compound & symmetry & functional & remark & energy of mixing from FePd2Se2 and FePd2S2 in the Ibam structure [meV/atom] \\
\hline
Fe2Pd4SeS3 & Cm & r2SCAN & doubtful: it includes the strain energy of another functional's geometry & 7.541 \\